| Crystal | Space group | Case | Functional | avg. NN distance rNN [Å] | Film thickness t from the outermost nuclear positions [Å] | Minimum interatomic distance [Å] |
|---|---|---|---|---|---|---|
| (001) MnFe2Ni3 surface | P2/m | 6.1 Å film | PBEsol | 2.439 | 4.141 | 2.416 |
| (110) rocksalt titanium mononitride surface | Fm-3m | 17.8 Å film | PBEsol | 2.061 | 16.29 | 1.969 |